Calculations on the surface reaction C₂H₅(a) → CH₃(a) + CH₂(a) over Si-terminated IrSi(011) (axes b < a < c) with RPBE//rev-vdW-DF2 yield an activation barrier from the adsorbed reactant of 2.13 eV.

Calculations on t-phase HfO₂ (P42/nmc) with 18.8% Al (cation-site basis) and 4.69% compensating O vacancies (O-site basis) (fully relaxed, single Hf₂₆Al₆O₆₁ SQS) with r2SCAN (remark: not checked against measurements; the tetragonal cell is distorted, and is tetragonal only on average) yield a shortest edge of the pseudocubic cell of 4.990 Å, a middle edge of the pseudocubic cell of 5.049 Å and a longest edge of the pseudocubic cell of 5.160 Å.